crystal  space group  case  method  remark  result  experimental value
tetragonal Cu2YO4  I41/a, #88  -  HSE06  -  maximum spin magnetic moment on a single atom 0.642 Bohr magnetons  -
β-beryllium oxide  -  Ru-on-Be substitution (Ru_Be), 1 in 16  r²SCAN  doubtful: two programs disagree under PBEsol  maximum spin magnetic moment on a single atom 1.524 Bohr magnetons  -
cubic perovskite barium stannate  -  Ca-on-Sn substitution (Ca_Sn), 1 in 8  r²SCAN  -  maximum spin magnetic moment on a single atom 0.130 Bohr magnetons  -
MoWTa4  -  thin film exposing the (110) face, about 9 Å thick, with Cr for the outermost W  HSE06  doubtful  maximum spin magnetic moment on a single atom 3.169 Bohr magnetons  -
rhombohedral UKF6(11-20) slab  R-3, #148  11.5 Å film  HISS  -  maximum spin magnetic moment on a single atom 0.854 Bohr magnetons  -
trigonal ErY11O18  P31m, #157  -  PBEsol+SOC  doubtful  maximum spin magnetic moment on a single atom 2.730 Bohr magnetons; magnitude of the largest atomic orbital magnetic moment 3.307 Bohr magnetons  -
trigonal cobalt aluminide (CoAl)  P3m1, #156  (11-20) slab, 5.3 Å film  HSE06  -  maximum spin magnetic moment on a single atom 2.034 Bohr magnetons  -
VH4O2Cl2  C2/m  -  TASK  not the ground state  maximum spin magnetic moment on a single atom 2.773 Bohr magnetons  -
trigonal MgCaGe  P31m, #157  neutral missing Ge atom (v_Ge) (next to 3 Ca and 6 Mg), 27-atom cell  BLYP  -  maximum spin magnetic moment on a single atom 0.000 Bohr magnetons  -
CoSb2F12  P-1  sheet, 2 layers  LDA  -  maximum spin magnetic moment on a single atom 2.601 Bohr magnetons  -
triclinic potassium manganese chloride (KMnCl3)  P-1, #2  -  PBEsol  -  maximum spin magnetic moment on a single atom 4.145 Bohr magnetons  KMnCl3 (β, Pnma): ordered moment 3.78 μB (for Mn, spiral magnetic structure)
Ca6TiO8  Fm-3m  N substituting for O (5-fold site), 6.25% N  PBEsol  doubtful: two programs disagree under PBEsol  maximum spin magnetic moment on a single atom 0.482 Bohr magnetons  -